According to r2SCAN, the (11-20) surface plane of calcium niobium boride CaNbB4 in P6/mmm (4.6 Å thick layer) has a work function of 3.6 eV. At the PBEsol level, the (110) surface plane of Ir3Ni intermetallic in Pmmm (4.4 Å thick layer) shows a work function of 5.4 eV. At the HSE06 level, the (11-20) surface plane of Ni2CuAl2 intermetallic in R3m (5.3 Å thick layer) shows a work function of 4.3 eV. According to LDA, the (001) surface plane of Ag4Cu intermetallic in Cmcm (6.0 Å thick layer) has a work function of 4.5 eV. According to r2SCAN, the (001) surface plane of TaPt2 intermetallic in Cmcm (7.1 Å thick layer) has a work function of 4.8 eV. According to r2SCAN, the (100) surface plane of IrPdZnSn intermetallic in I-4m2 (8.3 Å thick layer) has a work function of 4.5 eV. At the HSE06 level, a sheet of MnAsS4 in C2/m (2 layers) shows a work function of 5.7 eV. According to vdW-DF3-opt1, the (110) surface plane of barium boride BaB6 in Pm-3m (12.0 Å thick layer) has a work function of 4.8 eV. As measured, BaB6 (Pm-3m) has a work function of 3.45 eV (thermionic emission). According to SG4, the (100) surface plane of PdAu2Al6 intermetallic in Immm (6.3 Å thick layer) has a work function of 4.5 eV. At the r2SCAN level, the (001) surface plane of YbAuIn2 intermetallic in Cmcm (3.8 Å thick layer) shows a work function of 4.0 eV. According to WC, the (10-10) surface plane of lithium tin sulfide LiSnS2 in R-3m (6.5 Å thick layer) (remark: doubtful) has a work function of 4.4 eV. According to HSE06, the (10-10) surface plane of BHf4In2N in P-3m1 (14.4 Å thick layer) has a work function of 3.7 eV. According to v2-sregTM, the (110) surface of HfRhPdSn in F-43m (4.6 Å film) has a work function of 4.2 eV. At the WC level, the (110) surface of Cr2FeAl in F-43m (6.0 Å film) (remark: doubtful) shows a work function of 4.7 eV. According to vdW-DF3-opt1, the (100) surface plane of calcium germanide CaGe3 in I4/mmm (7.6 Å thick layer) has a work function of 3.7 eV. At the r2SCAN level, the (010) surface plane of titanium palladium silicide TiPdSi in Pnma (3.7 Å thick layer) shows a work function of 4.5 eV. At the EV93 level, the (100) surface of UBi2 in P4/nmm (11.0 Å film) (remark: not the ground state) shows a work function of 3.5 eV. At the GAM level, a film with its surfaces parallel to the (0001) planes of iron cobalt germanide Fe2Co2Ge (approximately 12 Å thick, indexed in the ordered unit cell, with Ru on the outermost Fe sites) shows a work function of 3.9 eV. At the HISS level, the (110) surface plane of hafnium aluminum carbide HfAlC2 in P4/mmm (9.0 Å thick layer) shows a work function of 4.7 eV. At the PBEsol level, the (110) surface plane of MnRh5In4 intermetallic in P4/mmm (6.7 Å thick layer) shows a work function of 4.7 eV. According to HSE06, the (10-10) surface of MnFeSi in P-62m (10.9 Å film) (remark: doubtful) has a work function of 4.3 eV. At the HSE06 level, the (100) surface plane of titanium boride TiB in Cmcm (8.1 Å thick layer) shows a work function of 3.8 eV. At the HSE06 level, a film with its surfaces parallel to the (110) planes of Y3Zn2Ga intermetallic (around 8 angstroms thick, outermost gallium swapped out for aluminum) shows a work function of 3.7 eV. According to r2SCAN+D3(BJ)-ATM, the (100) surface plane of strontium gold silver germanide SrAu2AgGe in Imm2 (8.8 Å thick layer) has a work function of 3.7 eV.